Calculated properties

formula, space group, theory, result
MnNaCl4, P2/c, r²SCAN+rVV10, computed band gap 1.5 eV
PbMg2GeN4, Pmn21, r²SCAN, shear modulus 71 GPa; Young's modulus 180 GPa
Zr2Si(112) slab, I4/mcm, r²SCAN+rVV10, work function 3.4 eV
Sc5GeS5, C2/m, r²SCAN, "phonon-limited resistivity at 300 K along the best direction in r2SCAN, with any correction for spin-orbit coupling 23.44 μΩ cm"